DFT results

| Compound | Case | Method | Electron work function [eV] |
|---|---|---|---|
| LiAg<sub>2</sub> | (001)-cut slab, ~14 Å slab cut parallel to the {0001} planes of the hexagonal parent structure | PBE+D3(BJ) | 4.0 |